Simulation summary

| Formula | Case | Theory | Remark | Initial-state Zn 1s core-level binding energy shift relative to the Zn average in the defect-free film [eV] | Initial-state Zn 1s core-level binding energy shift relative to the same atom in the defect-free structure [eV] |
|---|---|---|---|---|---|
| a-InGaZnO4 (low density, 4.75 g/cc) | Zn atom (bonded to 4 O; 2.56 Å from the defect) at interstitial H (charge -1; as a hydroxyl; nearest metals Zn at 2.6 Å, In at 2.8 Å, In at 2.8 Å, Zn at 2.9 Å and Zn at 3.1 Å) | r²SCAN | not checked against measurements; a learned potential made the glass; it may ionize in a larger cell; metals trap two of the electrons, and in HSE06 such forms are almost never as stable as charge +1; without the cell's charged background, about 0.2 eV higher per unit of positive charge; with the core hole its sign may differ | -0.21 | -0.06 |